Computed values

AgPtCu2 [P2/c, monoclinic], m/n superlattice, m = 2, n = 2 by PBEsol → formation energy 0.01 eV per atom
AuAlS2 [P3m1, trigonal] by r2SCAN → formation energy -0.69 eV per atom
K4ZnCdPbSn [Cm] by r2SCAN → formation energy -0.26 eV per atom
W4Ni [I4/m, tetragonal] by optPBE-vdW (remark: doubtful: it includes the strain energy of another functional's geometry) → formation energy 0.22 eV per atom
TiIr2Cu [P4/mmm] by vdW-DF-cx (remark: doubtful: it includes the strain energy of another functional's geometry) → formation energy -0.53 eV per atom
Nb2Fe [I4/mmm, tetragonal] by LDA → formation energy -0.01 eV per atom
LuGe [Cmcm, orthorhombic] by PBEsol → formation energy -0.87 eV per atom
B19 TiAu martensite by PBEsol → formation energy -0.44 eV per atom
LuNbCo4 [F-43m, cubic] by r2SCAN (remark: doubtful: the cells may be in different spin or electronic states, so their differences needn't come from the stated change) → formation energy 0.01 eV per atom
Cd2OTe [I-42d] by PBEsol → formation energy -0.62 eV per atom
Sn2Cd2SeSTe2 [Pm] by HSE06 (remark: doubtful: it includes the strain energy of another functional's geometry) → formation energy -0.39 eV per atom
TaRh2Ni [Amm2, orthorhombic] by r2SCAN → formation energy -0.52 eV per atom
ZrTaSiGe3 [Pmm2, orthorhombic], m/n superlattice, m = 2, n = 2 by PET-MAD-S 1.6 (machine-learned potential) → formation energy -0.24 eV per atom
Pb3SnSe4 [C2/m] by AM05 (remark: doubtful: it includes the strain energy of another functional's geometry) → formation energy -0.56 eV per atom
RbScSeS [Pm, monoclinic], m/n superlattice, m = 1, n = 1 by WC (remark: doubtful: it includes the strain energy of another functional's geometry) → formation energy -1.68 eV per atom
BaSrNi2S6 [P-6m2, hexagonal], m/n superlattice, m = 1, n = 1 by HSE06 → formation energy -0.98 eV per atom
Ir2GaSn [P-6m2] by MS2 (remark: doubtful: it includes the strain energy of another functional's geometry) → formation energy -0.17 eV per atom
Pb2CdSnSe4 [P2/m, monoclinic] by HSE06 (remark: doubtful: it includes the strain energy of another functional's geometry) → formation energy -0.54 eV per atom
VSn [P6/mmm, hexagonal] by r2SCAN → formation energy -0.07 eV per atom
AgAuGa2S4 [P2221, orthorhombic], m/n superlattice, m = 2, n = 2 by PBEsol → formation energy -0.45 eV per atom
zircon-type ScPO4 [I41/amd, tetragonal] by HSE06 → formation energy -3.13 eV per atom
Ba2Au2GaSn [Pmc21, orthorhombic], m/n superlattice, m = 1, n = 1 by HSE06 → formation energy -0.64 eV per atom
Nb2S3 [P21/m] by HSE06 → formation energy -1.23 eV per atom
NbPtSi [Pnma, orthorhombic] by BEEF-vdW (remark: doubtful: it includes the strain energy of another functional's geometry) → formation energy -0.77 eV per atom